r²SCAN+rVV10 predicts that NaSr2Ta3O9 (space group P-3m1, No. 164) has a formation energy of -3.12 eV/atom.

r2SCAN meta-GGA predicts that NaZnP (space group P63/mmc) has a bulk modulus of 46 GPa.

r2SCAN meta-GGA predicts that Fe2Co3Si (space group P-3m1, No. 164) has a mean energy of a set of vacancies of 1.16 eV.

r²SCAN+rVV10, for its lowest face gives Sc2Mg (space group Cmcm) a surface energy of 1.02 J/m² and a work function of 3.81 eV.

r2SCAN meta-GGA predicts that CePtBi (space group F-43m) has a bulk modulus of 87 GPa.

r2SCAN meta-GGA gives the (111) facet of Ba2CaSeO6 (space group Fm-3m, No. 225) a surface energy of 1.24 J/m2.

r2SCAN meta-GGA predicts that Zr2N (space group Pmmn) has an elongation of the equilibrium shape of 1.01, a flatness of the equilibrium shape of 1.06, a share of the equilibrium shape on its main form of face of 52 %, a mean surface energy of the equilibrium shape of 1.656 J/m², a formation energy of a 5 nm particle of -1.066 eV per atom and a sphericity of the equilibrium shape of 0.87.

r²SCAN+rVV10 predicts that a neutral F monovacancy in HgSnF6 (space group R-3, No. 148) (F-rich) has a formation energy of 4.30 eV.

LDA against the same mixture relaxed again gives Sr2Ag2Sn (space group C2/c, No. 15) (compare: mixture) an energy in LDA above the mixture of its competing phases of -4 meV per atom.

r²SCAN+rVV10 gives CaCdSe2 (space group P-4m2) a formation energy of -1.33 eV/atom.

r2SCAN meta-GGA predicts that Y(TeO3)F (space group P21/m, No. 11) has a net magnetic moment of 0.00 μB/atom.

a hydrogen-like model (on r²SCAN+rVV10's band mass) predicts that the F interstitial in SnGe7Te8 (space group R3m, No. 160) (remark: a hydrogen-like estimate) has a defect's acceptor level, above the valence-band top of 0.00 eV and a defect's deepest level, from the nearer band edge of 0.00 eV.

r2SCAN meta-GGA predicts that SrCdAl3 (space group I-4m2, No. 119) has a root-mean-square Fermi velocity of 8.96 10⁵ m/s, a plasma frequency along a of 5.10 eV, a plasma frequency along b of 5.10 eV and a plasma frequency along c of 2.97 eV.

DFT (PBEsol) predicts that Pa2Ir6B (space group Fm-3m, No. 225) has a net magnetic moment of 0.00 μB/atom.

DFT-LDA gives Hf3Zr5N8 (space group R-3m, No. 166) a density of 10.03 g/cm³, an energy above competing phases of 19 meV/atom and a states at Fermi level of 0.31 per eV per atom.

r2SCAN meta-GGA predicts that Mn13Fe3 (space group P4/mmm) has a density of 6.91 g/cm³, an energy above competing phases of 55 meV/atom, a cohesive energy of 3.44 eV/atom and a states at Fermi level of 0.50 per eV per atom.

r²SCAN+U+rVV10, quasi-harmonic to first order gives monoclinic gadolinium molybdate a mean linear thermal expansion at 300 K by r2SCAN+U of 6.8 10⁻⁶/K, a mean linear thermal expansion from 300 to 1000 K by r2SCAN+U of 7.8 10⁻⁶/K, a mean Grüneisen parameter at 300 K by r2SCAN+U of 0.70 and a thermal pressure coefficient at 300 K by r2SCAN+U of 1.58 MPa/K.

r²SCAN+D4 predicts that the (0001) facet of SbSe (space group P-3m1, No. 164) has a surface energy of 0.13 J/m2.

r2SCAN meta-GGA gives the Cl interstitial in BaNb7O9 (space group P4/mmm, No. 123) a binding energy of one added Cl atom of -2.97 eV, a volume that one added Cl atom takes up of 11.6 Å³ and a change of the cell's net moment with one Cl atom added of 0.00 μB.

r²SCAN+U gives the (010) facet of Ba8Ca7HgMo8F56 (space group P1, No. 1) a surface energy of 0.48 J/m2.

rev-vdW-DF2 gives InSb3Te6 (space group R-3m, No. 166) a formation energy of -0.15 eV/atom.

r²SCAN, Reuss's bound at 300 K predicts that MnP-type platinum monogermanide (space group Pnma, No. 62) has a Reuss bulk modulus at 300 K by r2SCAN of 150.1 GPa.

r2SCAN meta-GGA predicts that KSCN (space group Pbcm) has a bulk modulus of 19 GPa.

HSE06 hybrid DFT predicts that RaNbO2N (space group P4/mmm) has a computed band gap of 1.02 eV.